PBEsol ΔSCF on r²SCAN geometries predicts that interstitial H adjacent to interstitial H (H_i–H_i) in magnesium oxide (Fm-3m, #225) (charge 0, atom: Mg with 2 H at 1.84 to 1.98 Å and 5 O at 2.00 to 2.19 Å, 1.8 Å from the defect) (remark: such values missed their lab check, which had only other elements; the frozen core may make Mg's shifts 10 to 20% too large) has a core-level Mg 2p binding-energy shift (relative to the perfect crystal) of 0.32 eV.